At the LDA level, AgC2SeSO6F6 (P1) (remark: doubtful: it includes the strain energy of another functional's geometry) shows a formation energy referenced to the P-1 phases of AgC2S2O6F6 and AgC2Se2O6F6 of -1.222 meV/atom.
At the r²SCAN level, Nb4SnC2P (P-6m2) (at the lattice parameters of Nb4GaC2P) shows a ρ(300 K) of 23.6 μΩ cm.
According to r²SCAN, SrGeTeO6 (P312) has a calculated electronic band gap of 4.00 eV.
At the LDA level, scandium niobate (I4_1/a) (remark: doubtful: it includes the strain energy of another functional's geometry) shows an enthalpy of formation of -3.48 eV/atom.
According to GGA-PBEsol, AgCuCo2O4 (P-6m2) has a bulk elastic modulus of 194 GPa.
According to SevenNet-0 (machine-learned potential), NbVRh2Pt2Zn2 (C222) has a volume per atom of 14.9 Å³/atom.
According to AM05, spinel germanium nitride (remark: doubtful: it includes the strain energy of another functional's geometry) has a total energy with respect to the P63/m structure of 20.37 meV/atom.
At the GGA-PBEsol level, TaHfV2N4 (Pmm2) (on the lattice of TaNbV2N4) shows a λ of 0.286 and an electron mean free path at 300 K of 4.666 nm.